1. GeSiSe3 [C2/m, #12], (001) facet: r2SCAN+rVV10 CBM depth below vacuum (semi-local functional) 4.24 eV, semilocal IP 5.19 eV